Computed values

Formula; Space group; Method; Remark; Enthalpy of formation [eV/atom]
FePtNi6; P4/mmm; PBE; doubtful: it includes the strain energy of another functional's geometry; -0.06